First-principles data

Formula	Symmetry	Case	Theory	Remark	Result
surface-hydroxylated bixbyite-structured In2O3(111) bearing 3.4 bridge-bonded OH per nm²	-	surface In atom (bonded to 5 O; 1.5 Å below the adsorbate-free surface's top heavy atom) beside the adsorbed product of the step O-H* + AlCl3 → O-AlCl2* + HCl, adsorbed at an areal density of 0.56/nm²	HSE06 ΔSCF on r²SCAN+rVV10 geometries	its lab check passed, but had no case like this; the product may have lower forms	In 3d5/2 binding energy shift relative to the substrate peak 0.56 eV
reaction Cu(hfac)(cod)* → Cu(hfac)* + cod* on Al-terminated θ-CuAl2(001) precovered with 13.7 H per nm²	-	1.83 nm² cell, cod: 1,5-cyclooctadiene, hfac: hexafluoroacetylacetonate	harmonic transition-state theory on RPBE//rev-vdW-DF2	the surface itself rearranges; the layer rearranges into a higher form than its reference, and a lower one may exist; an adsorbed state may be short-lived; it may split as it lands; the barrier may be too high, as the path starts above the reactants' lowest state; may include a further rebuilding of the surface; the path may rise further; only an estimate, as no saddle converged; may be too fast, as any rise to the separated fragments isn't counted; further bonds break past the saddle	log10(k1/s⁻¹), forward step, T = 200 °C 1.6; log10(k1/s⁻¹), forward step, T = 300 °C 3.5; log10(k1/s⁻¹), forward step, T = 400 °C 4.9
OOH adsorbed on Mo(110) precovered with 10.7 O per nm²	-	1.12 nm² cell	rev-vdW-DF2	a bond is so stretched that an adsorbate may be little more than its pieces; a pose with a barely broken bond is lower; includes a transfer of charge that depends on the cell, and is probably overstated; an adsorbed state may be short-lived; the layer has a lower arrangement that the search missed	Bader net charge Q_ads -0.75 e; work function shift upon adsorption 0.20 eV; upper end of the adsorbate's harmonic vibrational spectrum 3534 1/cm
O vacancy in the vicinity of the a-SiO2/a-La2O3 interface	-	mixed La/Si coordination (2 La, 1 Si), 0.5 Å inside a-La2O3 from interface 1	TASK	one site in one model; the glass itself may hold the carrier; a nearby site is lower; a lower state of another sort isn't counted; not converged with the cell's size; a lower structure may be missing; the same calculation in HSE06 missed its lab check	Fermi level above the amorphous La2O3 VBM at which charge states +2 and +1 have equal formation energy 0.54 eV
monoclinic HfO2	-	W_Hf-Sn_Hf associate, charge +1, spin 1/2, about C1 symmetry, nucleus: Hf with 7 O at 2.03 to 2.23 Å, 3.43 Å from the atom with the most spin	PBEsol on HSE06 geometries	-	local spin population from Voronoi analysis 0.008 electrons
AlGa7As8	F-43m	Cr_Ga, alloy with ordered site occupancy, 4a crystallographic site with 4 adjacent arsenic atoms, 2.46 Å away on average	DD-RSH-CAM	may be too deep; this method missed its lab check on levels	ZPL of the conduction-band-to-defect transition (initial charge state 0) 1.25 eV; Franck–Condon relaxation energy on electron trapping by the 0 charge state 0.13 eV; mean phonon energy of the q → q − 1 electron-capture transition with q = 0 25 meV; lower limit on the Huang–Rhys factor for electron capture by a center of charge 0 5.4; classical CC-diagram barrier to nonradiative electron trapping by a defect of charge 0 2.32 eV; emission peak energy for radiative electron capture in charge state 0 1.11 eV
CdMg3Te4	P-43m	W_Cd, ordered alloy, at the chemical-potential limit that minimizes the defect formation energy, μ_W = 0 eV and μ_Cd = -0.86 eV referenced to the elements	r²SCAN+rVV10 with HSE06 band edges	an unsure finite-size correction; not checked against measurements	formation energy at the VBM for charge state +3 1.77 eV
amorphous In-Ga-Zn oxide (In:Ga:Zn = 2:1:2)	-	Ga atom (bonded to 4 O; 3.74 Å from the defect) at interstitial H (charge -1; as H on metal; nearest metals Zn at 1.7 Å, Zn at 1.7 Å, In at 3.2 Å, In at 3.2 Å and Zn at 3.5 Å)	HSE06 on r²SCAN geometries	such values missed their lab check; a learned potential made the glass; usually not the lowest form at this charge	⁷¹Ga C_Q 18.4 MHz
gaseous AlCl2(NEt2)	-	name: dichloro(diethylamido)aluminium	binary-encounter-Bethe (BEB) theory on G0W0 levels//ωB97X-D3(BJ)	not checked against measurements	electron-impact ionization rate constant (Maxwellian EEDF, Te = 2 eV) 4.6e-16 m³/s; electron-impact ionization rate constant (Maxwellian EEDF, Te = 3 eV) 4.1e-15 m³/s; electron-impact ionization rate constant (Maxwellian EEDF, Te = 5 eV) 2.9e-14 m³/s; electron-impact ionization rate constant (Maxwellian EEDF, Te = 10 eV) 1.6e-13 m³/s
reaction ZrCl4(g) + Si2Cl6(g) + 5 H2(g) → ZrSi2(s) + 10 HCl(g)	-	-	r²SCAN+rVV10//rev-vdW-DF2	this method missed its lab check, putting depositions too far uphill	ΔEel for the reaction 8.32 eV; free energy change of the reaction at 200 °C, 1 bar of each gas 6.23 eV; free energy change of the reaction at 300 °C, 1 bar of each gas 5.80 eV; free energy change of the reaction at 400 °C, 1 bar of each gas 5.37 eV
amorphous oxide with a metal composition of In:Ga:Zn = 1:2:1	-	O atom (neighbours Ga at 1.84 Å (which has 4 O), Zn at 1.93 Å (4 O), Zn at 1.96 Å (4 O)), quenched structure 8, no defects, broadening of 1 eV, energy axis shifted so the ZnO peak matches experiment	r²SCAN with a full core hole	not checked against measurements; a learned potential made the glass	O K-edge absorption cross section at the 1st of 3 peaks 1.17 Mb; σ_abs at O K-edge peak 2 of 3 0.89 Mb; O K-edge XAS peak height (absolute cross section, 3rd of 3 peaks) 0.45 Mb
defective α-AlF3(01-12) surface with one AlF3 added as an ad-unit	-	reaction Al* + DME(g) → Al(DME)* (DME = 1,2-dimethoxyethane) at the added Al atom (originally bonded to 5 F), 1.92 nm² supercell	RPBE//r²SCAN+rVV10	not checked against measurements; a state may be metastable	ligand uptake energy (negative = exothermic) -0.85 eV
GaN	-	v_N-Mn_Ga associate, charge +3, spin 2, about Cs symmetry, nucleus: Ga with 4 N at 1.92 to 1.99 Å, 3.13 Å from the atom with the most spin, mean of 2 alike	HSE	the sign means little, as η is near 1	⁶⁹Ga quadrupolar coupling constant CQ 15.6 MHz; EFG asymmetry (Vxx − Vyy)/Vzz 0.91
Ir(CH2CH)(a) → Ir(a) + CH2CH(a) on the (100) face of iridium	-	-	RPBE//rev-vdW-DF2	-	transition-state energy relative to the adsorbed reactant 0.66 eV
amorphous In-Ga-Zn oxide (In:Ga:Zn = 3:1:1)	-	In atom (neighbours O at 2.10, 2.16, 2.21, 2.33 and 2.41 Å; H at 1.93 Å; nearest metal Zn at 2.85 Å; 1.93 Å from the defect) at an O vacancy holding one H (charge 0; as H on metal; the missing O was bonded to 2 In and 1 Zn; nearest metals In at 1.9 Å, Zn at 2.0 Å, In at 2.5 Å, Ga at 3.3 Å and In at 3.5 Å)	HSE06 on r²SCAN geometries	not checked against measurements; a learned potential made the glass; it may ionize in a larger cell; this method's Ga and In couplings were 30 to 70% too small in two measured radicals; the isotropic part lacks core polarization; this form is never the stable one in HSE06	a_iso(¹¹⁵In) 197 MHz; weakest principal hyperfine coupling to the indium-115 nucleus 186 MHz; ¹¹⁵In A-tensor principal value (middle by absolute value) 188 MHz; largest-magnitude eigenvalue of the In-115 hyperfine matrix 217 MHz
Si–N bond scission by aqueous HF/HCl in the SiN_x model cluster Si(NH2)(OH)2-N(SiH3)2	-	associative route in 1 M pre-associated etchant with 3 extra explicit solvent waters	ωB97M-V/SMD//B3LYP-D4	this method missed its lab check; probably overstates the barrier, as another protonated group would leave first; ωB97M-V's Si-N barriers are far below those from measured etch rates	Gibbs free energy barrier at 25 °C (largest rise from the reactants or any preceding minimum) 23.2 kJ/mol; decadic logarithm of the Eyring–Polanyi rate per bond in s⁻¹ at 25 °C with the pre-formed etchant complex at 1 mol dm⁻³ 8.7